| formula | method | remark | result |
|---|---|---|---|
| GaAs₀.₂₅Sb₀.₇₅/In₀.₀₆₂₅Ga₀.₉₃₇₅Sb interface on InAs(001) | HSE06+SOC | - | conduction-band offset (In₀.₀₆₂₅Ga₀.₉₃₇₅Sb minus GaAs₀.₂₅Sb₀.₇₅) 0.233 eV; valence-band offset (GaAs₀.₂₅Sb₀.₇₅ minus In₀.₀₆₂₅Ga₀.₉₃₇₅Sb) -0.094 eV; calculated bandgap of GaAs₀.₂₅Sb₀.₇₅ 0.377 eV; calculated bandgap of In₀.₀₆₂₅Ga₀.₉₃₇₅Sb 0.516 eV |
| SrSn₀.₅Ge₀.₅O₃/NaTaO₃ interface on SrTiO₃(001) | a dielectric-dependent hybrid+SOC | this method failed a lab check: barrier for electrons | conduction-band offset (NaTaO₃ minus SrSn₀.₅Ge₀.₅O₃) 0.754 eV |
| Al₀.₈₇₅Ga₀.₁₂₅Sb/GaSb interface on GaSb(001) | HSE06+SOC | - | conduction-band offset (GaSb minus Al₀.₈₇₅Ga₀.₁₂₅Sb) -0.418 eV; valence-band offset (Al₀.₈₇₅Ga₀.₁₂₅Sb minus GaSb) -0.387 eV; calculated bandgap of Al₀.₈₇₅Ga₀.₁₂₅Sb 1.394 eV; calculated bandgap of GaSb 0.589 eV |
| In0.875Al0.125As0.375P0.625/ZnSe0.3125Te0.6875 on ZnSe0.3125Te0.6875(110) | HSE06+SOC | this method failed a lab check: barrier for electrons | conduction-band offset (ZnSe₀.₃₁₂₅Te₀.₆₈₇₅ minus In₀.₈₇₅Al₀.₁₂₅As₀.₃₇₅P₀.₆₂₅) 0.792 eV |
| NaTa0.25Nb0.75O3/LaAl0.5Sc0.5O3 on NaTa0.25Nb0.75O3(001) | a dielectric-dependent hybrid+SOC | this method failed a lab check: barrier for electrons | conduction-band offset (LaAl₀.₅Sc₀.₅O₃ minus NaTa₀.₂₅Nb₀.₇₅O₃) 2.913 eV |
| In₀.₆₈₇₅Ga₀.₃₁₂₅As/InAs₀.₃₁₂₅P₀.₆₈₇₅ interface on AlAs₀.₅Sb₀.₅(001) | HSE06+SOC | - | conduction-band offset (InAs₀.₃₁₂₅P₀.₆₈₇₅ minus In₀.₆₈₇₅Ga₀.₃₁₂₅As) 0.269 eV; valence-band offset (In₀.₆₈₇₅Ga₀.₃₁₂₅As minus InAs₀.₃₁₂₅P₀.₆₈₇₅) 0.277 eV; calculated bandgap of In₀.₆₈₇₅Ga₀.₃₁₂₅As 0.468 eV; calculated bandgap of InAs₀.₃₁₂₅P₀.₆₈₇₅ 1.014 eV |
| AlN/Al₀.₁₈₇₅Ga₀.₈₁₂₅N interface on GaN(0001) | HSE06+SOC | - | conduction-band offset (Al₀.₁₈₇₅Ga₀.₈₁₂₅N minus AlN) -1.148 eV; calculated bandgap of AlN 5.080 eV; calculated bandgap of Al₀.₁₈₇₅Ga₀.₈₁₂₅N 3.572 eV |
| LaGaO₃/Sr₀.₅Pb₀.₅TiO₃ interface on KTaO₃(001) | a dielectric-dependent hybrid+SOC | this method failed a lab check: barrier for electrons | conduction-band offset (Sr₀.₅Pb₀.₅TiO₃ minus LaGaO₃) -1.823 eV |
| Hg₀.₀₆₂₅Zn₀.₃₇₅Mg₀.₅₆₂₅S/Zn₀.₈₁₂₅Cd₀.₁₈₇₅Se interface on GaAs(110) | HSE06+SOC | - | conduction-band offset (Zn₀.₈₁₂₅Cd₀.₁₈₇₅Se minus Hg₀.₀₆₂₅Zn₀.₃₇₅Mg₀.₅₆₂₅S) -0.283 eV; valence-band offset (Hg₀.₀₆₂₅Zn₀.₃₇₅Mg₀.₅₆₂₅S minus Zn₀.₈₁₂₅Cd₀.₁₈₇₅Se) -1.053 eV; calculated bandgap of Hg₀.₀₆₂₅Zn₀.₃₇₅Mg₀.₅₆₂₅S 3.409 eV; calculated bandgap of Zn₀.₈₁₂₅Cd₀.₁₈₇₅Se 2.072 eV |
| PbSnO₃/BiSc₀.₂₅In₀.₇₅O₃ interface on PbSnO₃(001) | a dielectric-dependent hybrid+SOC | this method failed a lab check: barrier for electrons | conduction-band offset (BiSc₀.₂₅In₀.₇₅O₃ minus PbSnO₃) 0.670 eV |
| Ba₀.₅Sr₀.₅TiO₃/SrHfO₃ interface on LaAl₀.₂₅In₀.₇₅O₃(001) | a dielectric-dependent hybrid+SOC | this method failed a lab check: barrier for electrons | conduction-band offset (SrHfO₃ minus Ba₀.₅Sr₀.₅TiO₃) 2.303 eV |
| β-Al₀.₂₅Ga₁.₇₅O₃/β-AlGaO₃ interface on β-AlGaO₃(001) | a dielectric-dependent hybrid+SOC | - | conduction-band offset (β-AlGaO₃ minus β-Al₀.₂₅Ga₁.₇₅O₃) 0.786 eV; calculated bandgap of β-Al₀.₂₅Ga₁.₇₅O₃ 5.453 eV; calculated bandgap of β-AlGaO₃ 6.349 eV |